First-principles data

According to transition-state theory on optB88-vdW//r2SCAN+rVV10, tetrakis(tert-butoxo)hafnium adsorbed on a full inhibitor layer of aniline (bound by aniline → C6H6N* + ½ H2; 1.9 per nm²) on bare Ru(0001) (1.57 nm² cell, gas at 10 Pa) (remark: not checked against measurements; with estimated vibrations) has a log10 of the equilibrium fractional coverage by the intact molecule, ignoring reactions (250 °C) of -3.3.
According to transition-state theory on ωB97M-V//r2SCAN+rVV10, Mo(C6H6)2 adsorbed on amorphous SiO2 with 4.1 OH per nm² (1.45 nm² cell, gas at 10 Pa) (remark: not checked against measurements; a structure isn't fully relaxed; one patch of a glass that a learned potential made; the slab has a lower form) has a log10 of the equilibrium fractional coverage by the intact molecule, ignoring reactions (250 °C) of -2.9.
At the transition-state theory on HSE06-D3(BJ)//r2SCAN+rVV10 level, H2 adsorbed on β-Si3N4(0001) with 6.0 OH and 6.0 NH per nm², carrying the product of Ru(dmbd)(CO)3 → Ru(dmbd)(CO)2* + CO (10 Pa gas pressure, 1.50 nm² cell) (remark: not checked against measurements; the slab has a lower form) shows a log10 of the equilibrium fractional coverage by the intact molecule, ignoring reactions (250 °C) of -7.5.
At the transition-state theory on r2SCAN+rVV10 level, MoO2Cl2 adsorbed on a full inhibitor layer of butyltrihydroxysilane (bound by Si(nBu)(OH)3 + OH* → SiC4H11O3* + H2O; 3.6 per nm²), less one molecule per cell, on a-Al2O3 (7.2 OH/nm²) (10 Pa gas pressure, 1.11 nm² cell) (remark: not checked against measurements; one patch of a glass that a learned potential made; the reference layer relaxed to a lower form; the slab has a lower form; with estimated vibrations) shows a log10 of the equilibrium fractional coverage by the intact molecule, ignoring reactions (400 °C) of -7.1.
At the transition-state theory on optB88-vdW//r2SCAN+rVV10 level, methoxytrimethylsilane adsorbed on clean W(110) surface (10 Pa gas pressure, 1.13 nm² cell) (remark: not checked against measurements) shows a log10 of the equilibrium fractional coverage by the intact molecule, ignoring reactions (250 °C) of -6.0.